Calculated properties

Within r²SCAN+rVV10, the reaction MoCl5 → MoCl4* + Cl* at a full inhibitor layer of aniline (bound by aniline + OH* → C6H6N* + H2O; 2.7 per nm²) on amorphous TiO$_{2}$ film surface with an areal OH density of 4.1/nm² (1.46 nm² cell) (remark: one patch of a glass that a learned potential made) is found to have a transition-state Bader charge of the reacting Ti atom of 2.23 e, a transition-state Bader charge of the reacting O atom of -1.15 e, a transition-state Bader charge of the reacting Mo atom of 2.12 e and a transition-state Bader charge of the reacting Cl atom of -0.57 e. The reaction Mo(PhEt)2 → C16H19Mo* + H* (by C-H scission, on the surface's metal atoms; Mo(PhEt)2 = bis(ethylbenzene)molybdenum) at a full inhibitor layer of bis(dimethylamino)dimethylsilane (bound by SiMe2(NMe2)2 → SiC4H12N* + C2H6N*; 1.1 per nm²) on bare TiN(100) (1.78 nm² cell) was studied in r²SCAN+rVV10, where its transition-state Bader charge of the reacting Ti atom equals 1.90 e, its transition-state Bader charge of the reacting C atom equals -0.28 e and its transition-state Bader charge of the reacting H atom equals -0.13 e.